Computed values

With rVV10, we obtain for a substitutional antimony impurity at the sulfur site (SbS) (site 2 of 5) in monoclinic ordered HfSnS2.5Se1.5 (Pm) (substitution level 1/10) a ΔE_sub of 3.1 eV.
With r2SCAN, we obtain for a substitutional indium impurity at the germanium site (InGe) in tetragonal BaPdSiGe2 (I4mm) (substitution level 1/10) a ΔE_sub of 0.2 eV.
With MACE-MPA-0 (machine-learned potential), we obtain for a substitutional indium impurity at the silver site (InAg) in tetragonal SrAu2Ag2 (I4/mmm) (substitution level 1/10) a ΔE_sub of -0.5 eV.
With PBEsol, we obtain for a substitutional palladium impurity at the gallium site (PdGa) in tetragonal ZnGa2O4 (I41/amd) (substitution level 1/8) a ΔE_sub of 4.5 eV.